Simulation summary

r²SCAN+rVV10 gives the (001) surface of K4Ru2OCl10 (I4/mmm) (ending in half a plane of K over Cl) a theoretical band gap at the surface of 0.75 eV.
r²SCAN+rVV10 predicts that monoclinic C$_{4}$H$_{5}$LiO$_{2}$ (100) (C2/c) (terminated by H over HC) has a theoretical band gap at the surface of 4.04 eV.
r²SCAN+rVV10 gives monoclinic C$_{8}$H$_{10}$BaN$_{2}$O$_{7}$ (111) (C2/c) (terminated by 2 H (out of CH$_{4}$O$_{2}$) over O, half a layer of H, CH$_{2}$O$_{2}$ (out of CH$_{4}$O$_{2}$) and H) a theoretical band gap at the surface of 3.22 eV.
r²SCAN+rVV10 predicts that orthorhombic Sr$_{5}$Ge$_{2}$P$_{6}$ (100) (Pbam) (terminated by half a layer of Sr over P) has a theoretical band gap at the surface of 0.27 eV.
r²SCAN+rVV10 gives the (001) surface of C20H28N4NiO14 (P-1) (ending in H over H (out of CHO), HN (out of H2N), H (out of H2N), C, CO (out of CHO), H, H and C) a theoretical band gap at the surface of 2.75 eV.
r²SCAN+rVV10 gives the (001) surface of C12H6KN4O2S (P21/m) (ending in H over H and C) a theoretical band gap at the surface of 0.40 eV.
r2SCAN meta-GGA gives alpha-KHF$_{2}$ (100) (terminated by F over KH) a theoretical band gap at the surface of 7.99 eV.
r²SCAN+rVV10 predicts that the (100) surface of AgGaGeSe4 (I-4) (ending in half a plane of Se over half a plane of Se and AgGaGe) has a theoretical band gap at the surface of 1.21 eV.
r2SCAN meta-GGA gives orthorhombic lutetium aluminum oxide LuAlO$_{3}$ (130) (Imma) (terminated by half a layer of LuO over O) a theoretical band gap at the surface of 4.46 eV.
r2SCAN meta-GGA predicts that monoclinic sodium aluminum sulfide Na$_{3}$AlS$_{3}$ (001) (P2$_{1}$/c) (terminated by S over Na) has a theoretical band gap at the surface of 3.49 eV.
r²SCAN+U predicts that monoclinic FeP$_{3}$O$_{11}$ (11-1) (C2/c) (terminated by O over half a layer of O, O, P, half a layer of O, O, O and P) has a theoretical band gap at the surface of 1.59 eV.
r²SCAN+rVV10 gives orthorhombic Ni(O$_{2}$)$_{2}$F$_{2}$ (110) (Pca2$_{1}$) (terminated by O over O and O) a theoretical band gap at the surface of 1.56 eV.
r2SCAN meta-GGA gives monoclinic tin ruthenium telluride SnRuTe (100) (P2$_{1}$/c) (terminated by Te over Ru) a theoretical band gap at the surface of 0.00 eV.
r2SCAN meta-GGA gives the (2 2 1) CuMgO2 surface (Cmme, No. 67) (terminated by a half-occupied layer of O over a half-occupied layer of Cu, a half-occupied layer of O and Mg2O2) a theoretical band gap at the surface of 0.08 eV.
r2SCAN meta-GGA predicts that trigonal strontium iridium phosphide SrIr$_{2}$P$_{2}$ (10-11) (P3$_{2}$21) (terminated by half a layer of SrIr over P) has a theoretical band gap at the surface of 0.00 eV.
r²SCAN+rVV10 predicts that the (001) surface of C5H9CdClN2S3 (P-1) (ending in H (out of CH2) over H (out of CH), C (out of CH), CH (out of CH2) and 2 H) has a theoretical band gap at the surface of 4.16 eV.
r2SCAN meta-GGA predicts that tetragonal ordered Mg$_{0.4}$Zn$_{0.6}$Se$_{0.2}$S$_{0.8}$ (100) (I-4m2) (terminated by Mg$_{2}$Zn$_{3}$SeS$_{4}$ over Mg$_{2}$Zn$_{3}$SeS$_{4}$) has a theoretical band gap at the surface of 2.66 eV.
r²SCAN+rVV10 predicts that monoclinic sodium erbium chloride NaErCl$_{4}$ (110) (P2/c) (terminated by Cl over Cl) (remark: 4f levels left out) has a theoretical band gap at the surface of 4.75 eV.
r2SCAN meta-GGA predicts that a (210)-oriented surface of anglesite (PbSO$_{4}$) (terminated by O over O and PbSO$_{2}$) has a theoretical band gap at the surface of 4.51 eV.
r²SCAN+rVV10 predicts that monoclinic K$_{3}$BS$_{3}$ (100) (P2$_{1}$/c) (terminated by K over S) has a theoretical band gap at the surface of 3.00 eV.
r²SCAN+U predicts that the (010) surface of β-Mn2V2O7 (C2/m) (ending in Mn over 2 O) has a theoretical band gap at the surface of 1.29 eV.
r2SCAN meta-GGA gives trigonal bismuth scandium molybdenum oxide BiScMoO$_{6}$ (11-24) (P-31c) (terminated by O over O and BiScMoO$_{2}$) a theoretical band gap at the surface of 1.05 eV.
r²SCAN+U predicts that the (001) surface of SmTiO3 (Pnma) (ending in 2 O over O) (remark: 4f levels left out) has a theoretical band gap at the surface of 0.94 eV.
r2SCAN meta-GGA gives wurtz-kesterite Li$_{2}$ZnSnSe$_{4}$ (010) (terminated by LiZnSe$_{2}$ over LiSnSe$_{2}$) a theoretical band gap at the surface of 2.07 eV.